Computed values

Ga$_{2}$AlN$_{3}$ (P3m1, trigonal) was studied in DFT-LDA, where its mean electron effective mass equals 0.22 m_e.
Within DFT (r2SCAN), wurtzite Si$_{0.5}$Ge$_{0.5}$ (-0.8% biaxial strain in the (0001) plane) (remark: doubtful) is found to have a mean electron effective mass of 0.26 m_e.
Within GLLB-SC, cubic CdTe (+0.5% biaxial strain in the (001) plane) is found to have a mean electron effective mass of 0.08 m_e. Experiment gives unstrained CdTe (zincblende, F-43m) an electron mass of 0.11 m_e (300 K).
Ga$_{2}$ScN$_{3}$ (I$\bar{4}$m2, tetragonal) was studied in DFT (PBEsol), where its mean electron effective mass equals 0.25 m_e.
Within DFT (PBEsol), B1 RbBr is found to have a mean electron effective mass of 0.37 m_e.
GaBP$_{2}$ (P$\bar{4}$m2, tetragonal) was studied in DFT (PBEsol) (remark: doubtful: the gap is so narrow that the bands may be inverted), where its mean electron effective mass equals 0.25 m_e.
TiSi$_{3}$C$_{4}$ (P$\bar{4}$m2, tetragonal) (+2% biaxial strain in the (001) plane) was studied in GFN1-xTB (tight binding) (remark: doubtful), where its mean electron effective mass equals 4.90 m_e.
Within DFT (PBEsol), PbGe$_{3}$O$_{8}$ (Immm, orthorhombic) is found to have a mean electron effective mass of 0.15 m_e.
BaAuSF (P4/nmm, tetragonal) was studied in LAK, where its mean electron effective mass equals 0.43 m_e.
Within DFT (PBEsol), zinc-blende AlP (F-43m) (at 4 GPa) is found to have a mean electron effective mass of 0.31 m_e.
Within SCAN, NaInO$_{2}$ (P6$_{3}$/mmc, hexagonal) (on the lattice of CuInO2) is found to have a mean electron effective mass of 0.28 m_e.
Within DFT-LDA, ilmenite-type MgGeO$_{3}$ is found to have a mean electron effective mass of 0.35 m_e.
Within DFT (PBEsol), Sr$_{2}$ZnP$_{2}$ (I4/mmm, tetragonal) is found to have a mean electron effective mass of 0.42 m_e.
Within SCAN, ordered Sc$_{0.5}$In$_{0.5}$N (R$\bar{3}$m, rhombohedral) is found to have a mean electron effective mass of 0.72 m_e.
antifluorite K$_{2}$S was studied in mBJ, where its mean electron effective mass equals 0.50 m_e.
InAlP2 (P-4m2) (+2.4% biaxial strain in the (100) plane) was studied in DFT (PBEsol), where its mean electron effective mass equals 0.14 m_e.